DFT results

1. the gas-phase dissociative ionization e⁻ + MoH(CO) → MoH⁺ + CO + 2 e⁻: r2SCAN-D4//ωB97X-D3(BJ) (remark: not checked against measurements) thermochemical threshold Eth(0 K) 8.95 eV
2. gas-phase dissociative electron attachment e⁻ + ReMe → Re + CH3⁻: PBE0-D3(BJ)//ωB97X-D3(BJ) (remark: not checked against measurements) thermochemical threshold Eth(0 K) 2.27 eV
3. gas-phase dissociative ionization e⁻ + GaMe3(NH3) → GaMe2(NH3)⁺ + CH3 + 2 e⁻: PBE0-D3(BJ)//ωB97X-D3(BJ) (remark: not checked against measurements) thermochemical threshold Eth(0 K) 8.13 eV
4. gas-phase dissociative ionization e⁻ + ZnEt(nPr) → Zn(nPr)⁺ + C2H5 + 2 e⁻: B2GP-PLYP-D3(BJ)//ωB97X-D3(BJ) (remark: not checked against measurements) thermochemical threshold Eth(0 K) 9.54 eV
5. polar dissociation of an isolated WF₃(OH) molecule to WF₃⁺ and OH⁻ by electron impact: r2SCAN-D4//ωB97X-D3(BJ) (remark: not checked against measurements; a ground state's spin is unsure) thermochemical threshold Eth(0 K) 11.27 eV
6. the gas-phase ion-pair formation e⁻ + NHMe → CH2=NH⁺ + H⁻ + e⁻, parent molecule: methylaminyl radical: PBE0-D3(BJ)//ωB97X-D3(BJ) (remark: not checked against measurements) thermochemical threshold Eth(0 K) 10.57 eV
7. gas-phase DEA reaction MoOS₂ + e⁻ → MoOS + S⁻: CCSD(T)//ωB97X-D3(BJ) (remark: not checked against measurements; some of this molecule's thresholds have a large triples correction) thermochemical threshold Eth(0 K) 2.26 eV
8. ion-pair production in the gas phase (e + RuOBr → RuBr⁺ + O⁻ + e): ωB97M-V//ωB97X-D3(BJ) (remark: not checked against measurements; a ground state's spin is unsure) thermochemical threshold Eth(0 K) 11.08 eV